DFT results

Compound, System, Method, Remark, Result
a-In–Ga–Zn–O with cation ratio In:Ga:Zn = 1:4:1, "O atom (bonded to 2 In, 1 Ga and 1 Zn; 3.00 Å from the defect) at an O vacancy holding one H (charge +1; as H on metal; the missing O was bonded to 1 In, 2 Ga and 1 Zn; nearest metals Ga at 1.8 Å, In at 2.3 Å, Ga at 2.8 Å, Zn at 2.9 Å and Zn at 3.2 Å)", r2SCAN, such values missed their lab check; a learned potential made the glass, ¹⁷O QCC (C_Q) 1.28 MHz; EFG tensor asymmetry 0.54
amorphous InGaO_x (In/Ga = 3/1), "O atom (bonded to 2 In and 1 Ga; 3.65 Å from the defect) at an O vacancy holding one H (charge +1; as H on metal; the missing O was bonded to 3 In and 1 Ga; nearest metals Ga at 2.0 Å, In at 2.1 Å, In at 2.2 Å, In at 2.4 Å and In at 3.6 Å)", HSE06 on r2SCAN geometries, such values missed their lab check; a learned potential made the glass, ¹⁷O QCC (C_Q) 4.67 MHz
amorphous In-Ga oxide (In:Ga = 1:5), "O atom (bonded to 3 Ga; 3.61 Å from the defect) at interstitial H (charge +1; as a hydroxyl; nearest metals Ga at 2.4 Å, Ga at 2.6 Å, Ga at 2.9 Å, Ga at 2.9 Å and In at 3.1 Å)", LAK on r2SCAN geometries, such values missed their lab check; a learned potential made the glass; includes a lasting rearrangement of the glass, ¹⁷O QCC (C_Q) 3.65 MHz
amorphous Ga2O3, "O atom (bonded to 3 Ga; 3.75 Å from the defect) at an O vacancy (charge +2; the missing O was bonded to 3 Ga; nearest metals Ga at 1.9 Å, Ga at 2.1 Å, Ga at 2.4 Å, Ga at 3.5 Å and Ga at 3.5 Å)", r2SCAN, such values missed their lab check; a learned potential made the glass, ¹⁷O QCC (C_Q) 5.39 MHz; EFG tensor asymmetry 0.32
amorphous In-Ga oxide (In:Ga = 2:1), "O atom (bonded to 4 In; to 4 In and 1 Ga without the defect; 3.20 Å from the defect) at an O vacancy (charge +2; the missing O was bonded to 1 In and 2 Ga; nearest metals Ga at 2.6 Å, In at 2.7 Å, In at 2.9 Å, Ga at 2.9 Å and Ga at 3.5 Å)", HSE06 on r2SCAN geometries, such values missed their lab check; a learned potential made the glass; includes a lasting rearrangement of the glass, ¹⁷O QCC (C_Q) 1.80 MHz
amorphous In-Zn oxide (In:Zn = 5:1), "O atom (bonded to 3 In; 3.11 Å from the defect) at interstitial H (charge +1; as a hydroxyl; nearest metals In at 2.6 Å, In at 2.7 Å, In at 2.7 Å, In at 2.8 Å and In at 2.8 Å)", LAK on r2SCAN geometries, such values missed their lab check; a learned potential made the glass, ¹⁷O QCC (C_Q) 4.64 MHz
a-In–Ga–Zn–O with cation ratio In:Ga:Zn = 1:3:2, "O atom (of a hydroxyl; neighbours Ga at 2.02 Å (which has 3 O), Zn at 2.03 Å (5 O), Ga at 2.12 Å (5 O); H at 0.997 Å; 1.0 Å from the defect) at interstitial H (charge -1; as a hydroxyl; nearest metals Ga at 2.5 Å, Zn at 2.5 Å, Zn at 2.6 Å, Ga at 2.7 Å and In at 2.9 Å)", HSE06 on r2SCAN geometries, "such values missed their lab check; a learned potential made the glass; metals trap two of the electrons, and in HSE06 such forms are almost never as stable as charge +1; includes a lasting rearrangement of the glass", ¹⁷O QCC (C_Q) -4.31 MHz; EFG tensor asymmetry 0.19
a-In–Ga–Zn–O with cation ratio In:Ga:Zn = 4:1:1, "O atom (bonded to 4 In; 3.92 Å from the defect) at an O vacancy with one H 3.7 Å away (charge -1; as H on metal; the missing O was bonded to 4 In; the metals nearest to the vacant site are Ga at 1.7 Å, In at 1.7 Å, In at 1.8 Å, In at 3.2 Å and Zn at 3.6 Å)", HSE06 on r2SCAN geometries, "such values missed their lab check; a learned potential made the glass; it may ionize in a larger cell; metals trap two of the electrons, and in HSE06 such forms are almost never as stable as charge +1", ¹⁷O QCC (C_Q) -2.59 MHz
amorphous InGaO_x (In/Ga = 1/1), "O atom (bonded to 3 In and 1 Ga; 3.54 Å from the defect) at an O vacancy (charge +2; the missing O was bonded to 1 In and 2 Ga; nearest metals Ga at 1.8 Å, Ga at 2.3 Å, In at 2.5 Å, In at 3.1 Å and In at 3.4 Å)", HSE06 on r2SCAN geometries, such values missed their lab check; a learned potential made the glass, ¹⁷O QCC (C_Q) 2.94 MHz
amorphous In-Ga-Zn oxide (In:Ga:Zn = 1:3:6), "O atom (bonded to 1 Ga and 2 Zn at 1.82 to 2.03 Å), defect-free, quenched sample 8", LAK on r2SCAN geometries, such values missed their lab check; a learned potential made the glass, ¹⁷O QCC (C_Q) -4.30 MHz
a-In–Ga–Zn–O with cation ratio In:Ga:Zn = 1:2:1, "O atom (bonded to 1 In, 1 Ga and 1 Zn; 2.89 Å from the defect) at an O vacancy holding one H (charge -1; as H on metal; the missing O was bonded to 2 Ga and 1 Zn; nearest metals Ga at 1.4 Å, Ga at 2.1 Å, Zn at 2.6 Å, Ga at 2.9 Å and Ga at 3.1 Å)", LAK on r2SCAN geometries, "such values missed their lab check; a learned potential made the glass; it may ionize in a larger cell; metals trap two of the electrons, and in HSE06 such forms are almost never as stable as charge +1", ¹⁷O QCC (C_Q) 5.12 MHz
amorphous In-Ga-Zn oxide (In:Ga:Zn = 3:1:1), "O atom (bonded to 2 In and 2 Zn; 3.25 Å from the defect) at interstitial H (charge +1; as a hydroxyl; nearest metals In at 2.5 Å, Ga at 2.6 Å, Zn at 2.6 Å, In at 2.6 Å and In at 2.7 Å)", HSE06 on r2SCAN geometries, such values missed their lab check; a learned potential made the glass, ¹⁷O QCC (C_Q) 2.61 MHz
amorphous GaZnO_x (Ga/Zn = 1/1), "O atom (bonded to 2 Ga and 2 Zn; 3.55 Å from the defect) at interstitial H (charge -1; as a hydroxyl; nearest metals Zn at 2.6 Å, Ga at 2.6 Å, Zn at 2.7 Å, Zn at 2.8 Å and Ga at 2.9 Å)", LAK on r2SCAN geometries, "such values missed their lab check; a learned potential made the glass; metals trap two of the electrons; the sign means little, as η is near 1", ¹⁷O QCC (C_Q) -2.41 MHz
amorphous InZnO_x (In/Zn = 2/1), "O atom (bonded to 2 In and 2 Zn; 3.75 Å from the defect) at an O vacancy holding one H (charge -1; as H on metal; the missing O was bonded to 2 In and 2 Zn; nearest metals Zn at 1.8 Å, In at 1.8 Å, Zn at 2.3 Å, In at 2.3 Å and Zn at 3.3 Å)", HSE06 on r2SCAN geometries, "such values missed their lab check; a learned potential made the glass; the structure isn't a minimum in HSE06; it may ionize in a larger cell; metals trap two of the electrons, and in HSE06 such forms are almost never as stable as charge +1", ¹⁷O QCC (C_Q) 2.54 MHz
amorphous Ga-Zn oxide (Ga:Zn = 1:5), "O atom (bonded to 3 Zn; to 4 Zn without the defect; 1.65 Å from the defect) at interstitial H (charge +1; as a hydroxyl; nearest metals Zn at 2.4 Å, Zn at 2.5 Å, Zn at 2.5 Å, Zn at 2.6 Å and Zn at 2.6 Å)", HSE06 on r2SCAN geometries, such values missed their lab check; a learned potential made the glass, ¹⁷O QCC (C_Q) 3.81 MHz
a-In–Ga–Zn–O with cation ratio In:Ga:Zn = 2:1:2, "O atom (bonded to 1 In, 1 Ga and 2 Zn; 2.93 Å from the defect) at an O vacancy holding one H (charge -1; as H on metal; the missing O was bonded to 1 Ga and 3 Zn; nearest metals Zn at 1.7 Å, Ga at 2.1 Å, Zn at 2.5 Å, Zn at 2.8 Å and In at 2.8 Å)", HSE06 on r2SCAN geometries, "such values missed their lab check; a learned potential made the glass; it may ionize in a larger cell; metals trap two of the electrons, and in HSE06 such forms are almost never as stable as charge +1; the sign means little, as η is near 1", ¹⁷O QCC (C_Q) 2.55 MHz
a-In–Ga–Zn–O with cation ratio In:Ga:Zn = 3:2:1, "O atom (bonded to 3 In; 2.97 Å from the defect) at an O vacancy (charge 0; the missing O was bonded to 1 In, 1 Ga and 1 Zn; nearest metals Zn at 1.5 Å, Ga at 1.7 Å, In at 2.5 Å, In at 3.1 Å and Ga at 3.4 Å)", LAK on r2SCAN geometries, such values missed their lab check; a learned potential made the glass, ¹⁷O QCC (C_Q) 5.22 MHz
amorphous GaZnO_x (Ga/Zn = 2/1), "O atom (bonded to 2 Ga and 1 Zn; 3.41 Å from the defect) at an O vacancy (charge +2; the missing O was bonded to 2 Ga and 1 Zn; nearest metals Zn at 1.9 Å, Ga at 1.9 Å, Ga at 3.0 Å, Zn at 3.3 Å and Ga at 3.5 Å)", HSE06 on r2SCAN geometries, such values missed their lab check; a learned potential made the glass, ¹⁷O QCC (C_Q) 5.88 MHz
amorphous InZnO_x (In/Zn = 1/5), "O atom (bonded to 1 In and 3 Zn; 3.14 Å from the defect) at an O vacancy (charge 0; the missing O was bonded to 1 In and 3 Zn; nearest metals Zn at 1.7 Å, In at 1.8 Å, Zn at 2.1 Å, Zn at 2.2 Å and Zn at 3.2 Å)", r2SCAN, such values missed their lab check; a learned potential made the glass; includes a lasting rearrangement of the glass, ¹⁷O QCC (C_Q) 3.40 MHz; EFG tensor asymmetry 0.13
a-In–Ga–Zn–O with cation ratio In:Ga:Zn = 10:1:1, "O atom (bonded to 2 In and 1 Ga at 1.85 to 2.24 Å), quenched structure 5, no defects", LAK on r2SCAN geometries, such values missed their lab check; a learned potential made the glass, ¹⁷O QCC (C_Q) -2.71 MHz
a-In–Ga–Zn–O with cation ratio In:Ga:Zn = 2:1:3, "O atom (bonded to 1 In and 2 Ga; 2.53 Å from the defect) at an O vacancy holding two H (charge 0; as two H on metals; the missing O was bonded to 3 In and 1 Zn; nearest metals In at 2.0 Å, In at 2.1 Å, Zn at 2.5 Å, In at 2.6 Å and Zn at 3.2 Å)", HSE06 on r2SCAN geometries, such values missed their lab check; a learned potential made the glass, ¹⁷O QCC (C_Q) 6.39 MHz
a-In–Ga–Zn–O with cation ratio In:Ga:Zn = 1:1:2, "O atom (bonded to 2 In and 2 Zn; 2.58 Å from the defect) at an O vacancy with one H 2.1 Å away (charge -1; as H on metal; the missing O was bonded to 2 Ga and 1 Zn; the metals nearest to the vacant site are Ga at 1.4 Å, Ga at 1.4 Å, Zn at 2.1 Å, In at 3.1 Å and Zn at 3.1 Å)", HSE06 on r2SCAN geometries, "such values missed their lab check; a learned potential made the glass; metals trap two of the electrons, and in HSE06 such forms are almost never as stable as charge +1", ¹⁷O QCC (C_Q) 1.72 MHz
low-density amorphous InGaZnO4 (5.24 g/cm³), "O atom (bonded to 2 In and 2 Zn; 2.96 Å from the defect) at an O vacancy holding two H (charge 0; as two H on metals; the missing O was bonded to 1 In, 1 Ga and 1 Zn; nearest metals Ga at 1.7 Å, Zn at 2.0 Å, In at 2.6 Å, Zn at 3.0 Å and In at 3.6 Å)", r2SCAN, such values missed their lab check; a learned potential made the glass; includes a lasting rearrangement of the glass, ¹⁷O QCC (C_Q) 3.44 MHz; EFG tensor asymmetry 0.69
amorphous In-Ga oxide (In:Ga = 1:2), "O atom (bonded to 1 In and 2 Ga at 1.84 to 2.17 Å), defect-free, quenched sample 6", r2SCAN with semicore states, such values missed their lab check; a learned potential made the glass, ¹⁷O QCC (C_Q) -5.44 MHz